Formula	Functional	Remark	log10(k_des/s⁻¹) at 200 °C	log10(k_des/s⁻¹) at 300 °C	log10(k_des/s⁻¹) at 400 °C
SiBr3Cl adsorbed on Si-terminated ZrSi2(021) (axes c < a < b)	detailed balance with unit sticking on rev-vdW-DF2	this method missed its lab check on binding energies	12.4	13.1	13.6